Calculated properties

r²SCAN gives the V_{Ag}× defect (site 3 of 3) in triclinic YAg9Bi2 (P-1, triclinic) (relative to the pure elements, supercell of 36 atoms) an energy of formation of 0.51 eV. LDA gives the V_{N}× defect (site 3 of 3) in trigonal Sc5AlN6 (P-3m1, trigonal) (relative to the pure elements, supercell of 48 atoms) (remark: doubtful: it includes the strain energy of another functional's geometry) an energy of formation of 4.02 eV. r²SCAN predicts that the V_{N}× defect (site 3 of 5) in monoclinic Nb5WCN5 (Cm, monoclinic) (relative to the pure elements, supercell of 36 atoms) has an energy of formation of 3.11 eV. vdW-DF-cx predicts that the La_{i}× defect in trigonal SrLaIr (P3m1, trigonal) (relative to the pure elements, supercell of 27 atoms) (remark: doubtful: it includes the strain energy of another functional's geometry) has an energy of formation of 0.21 eV. HSE gives a neutral O interstitial in Mo2Si (I4/mcm) (24-atom cell, Si-rich) (remark: doubtful: it includes the strain energy of another functional's geometry) an energy of formation of 0.03 eV. r²SCAN predicts that the C_{i}× defect in cubic Ba4CaSn3O12 (Im-3m, cubic) (relative to the pure elements, supercell of 40 atoms) has an energy of formation of -5.22 eV. GGA-PBEsol gives the C_{i}× defect in tetragonal Pt9Sn2Bi (P4/mmm, tetragonal) (relative to the pure elements, supercell of 24 atoms) an energy of formation of 2.80 eV. r2SCAN+rVV10 gives the Cu_{i}× defect in rhombohedral Y2CS (R-3m, rhombohedral) (relative to the pure elements, supercell of 28 atoms) an energy of formation of 2.31 eV. LAK predicts that the V_{Se}× defect (site 2 of 2) in orthorhombic Zn2SeTe (Pmm2, orthorhombic) (relative to the pure elements, supercell of 24 atoms) (remark: doubtful: it includes the strain energy of another functional's geometry) has an energy of formation of 3.55 eV. BEEF-vdW predicts that the V_{N}× defect (site 7 of 8) in trigonal In5Ga2AlN8 (P3m1, trigonal) (relative to the pure elements, supercell of 48 atoms) (remark: doubtful: it includes the strain energy of another functional's geometry) has an energy of formation of 1.00 eV. LDA predicts that a neutral Li interstitial in BSF (Amm2) (24-atom cell, from the pure elements) (remark: doubtful: it includes the strain energy of another functional's geometry) has an energy of formation of -0.82 eV. vdW-DF-cx gives the V_{Ca}× defect in tetragonal CaIr2SiGe (I4mm, tetragonal) (relative to the pure elements, supercell of 25 atoms) (remark: doubtful: it includes the strain energy of another functional's geometry) an energy of formation of 4.11 eV. r2SCAN+rVV10 predicts that a neutral Ti-on-Mo antisite in Ti2MoAu (P4/mmm) (32-atom cell, from the pure elements) has an energy of formation of 0.45 eV. LDA gives the V_{Ca}× defect in a sheet of Sr2CaI6 (relative to the pure elements, supercell of 45 atoms) (remark: doubtful: it includes the strain energy of another functional's geometry) an energy of formation of 7.08 eV. GGA-PBEsol gives a neutral Zn-on-Al antisite in Zn4Al3 (P63/m) (28-atom cell, Al-rich) (remark: doubtful) an energy of formation of -0.14 eV. PET-OMat-S (machine-learned potential) predicts that a neutral Ir-on-Zn antisite in ZnIr2Sn2 (P-3m1) (30-atom cell, from the pure elements) has an energy of formation of 1.26 eV. PET-OMAD-S (machine-learned potential) gives the V_{Na}× defect in rhombohedral KNa2Ag3P2 (R-3m, rhombohedral) (relative to the pure elements, supercell of 32 atoms) an energy of formation of 1.41 eV. rVV10 predicts that the V_{S}× defect (site 1 of 2) in trigonal Pt4S2Se5Te (P3m1, trigonal) (relative to the pure elements, supercell of 36 atoms) has an energy of formation of 1.72 eV. r²SCAN predicts that the B_{i}× defect in tetragonal WPt6Ni (P4/mmm, tetragonal) (relative to the pure elements, supercell of 32 atoms) has an energy of formation of 0.10 eV. PET-MAD-S 1.6 (machine-learned potential) predicts that a neutral B interstitial in Y6Zn5Sn (Immm) (24-atom cell, from the pure elements) has an energy of formation of 0.79 eV. HSE gives the V_{Se}× defect (next to 1 Cd and 3 Zn) in tetragonal CdHgZn6Se8 (P-42m, tetragonal) (relative to the pure elements, supercell of 32 atoms) (remark: doubtful: it includes the strain energy of another functional's geometry) an energy of formation of 3.25 eV. LDA predicts that the V_{As}× defect in rhombohedral YScAsSe (R3m, rhombohedral) (relative to the pure elements, supercell of 28 atoms) (remark: doubtful: it includes the strain energy of another functional's geometry) has an energy of formation of 4.15 eV. N12 gives the V_{Sn}× defect (site 1 of 3) in trigonal AuCu2Sn3 (P-3m1, trigonal) (relative to the pure elements, supercell of 36 atoms) (remark: doubtful: it includes the strain energy of another functional's geometry) an energy of formation of 2.03 eV. r2SCAN+SOC predicts that the Ga_{i}× defect in monoclinic Sr2IrGa2 (C2/m, monoclinic) (relative to the pure elements, supercell of 30 atoms) (remark: doubtful: it includes the strain energy of another functional's geometry) has an energy of formation of 0.70 eV.